{"compound": "Sc-Ti-Al compound ScTi₂Al₄", "space_group": "I4/mmm, no. 139", "method": "optB88-vdW", "mean atomic volume [A^3/atom]": 18}
{"compound": "Ta-W compound TaW", "space_group": "Cmmm, no. 65", "method": "BLYP", "mean atomic volume [A^3/atom]": 18}